DFT results

compound	symmetry	system	functional	remark	result
MnSe4Sn	P2/m, no. 10	two-dimensional crystal, layer count 1	HSE06	-	net magnetization 0.5 μB per atom
Pu2SbP	P4/mmm	-	optB88-vdW	-	net magnetization 2.5 μB per atom
CrCsSe2	R-3m, no. 166	-	r2SCAN	-	net magnetization 0.8 μB per atom
Ag2Ga2IMg2Se5	Cc, no. 9	widely separated impurity pair	HSE06	doubtful: it includes the strain energy of another functional's geometry	energy change ΔE on forming the pair from isolated defects -0.283 eV
ordered Sn0.5Ge0.5Se2	P21/m, no. 11	two-dimensional crystal, layer count 1	HSE06+D3	-	cleaving energy 0.2 J m⁻²
Hf4FeSi	P4/mcc	(101) surface, 6.1 Å film	PBEsol	-	E_vac − E_F 3.8 eV
B6Y	Pm-3m, no. 221	Re atom occupying an Y lattice site, substitution level 1/8	PBEsol	-	density of electronic states g(E) within roughly 0.4 eV on either side of the Fermi level 0.130 states/eV per atom
CoSn2	I4/mcm	-	PBEsol	-	E_f -0.1 eV atom⁻¹
ordered Mg0.25Zn0.75S0.25Se0.75	Cm, no. 8	(0 1 0) face, 6.0 Å thin film	PBEsol	-	theoretical direct band gap 2.461 eV
YAuSi	P63mc	-	r2SCAN	-	density of electronic states g(E) within roughly 0.4 eV on either side of the Fermi level 0.386 states/eV per atom
As2BaMnO8	C2/m, no. 12	-	HSE06	not the ground state	volume per atom 14 Å3/atom
CuGe2P3	Imm2, no. 44	neutral O interstitial, 30-site supercell	PBEsol+D3(BJ)	-	density of electronic states g(E) within roughly 0.4 eV on either side of the Fermi level 0.114 states/eV per atom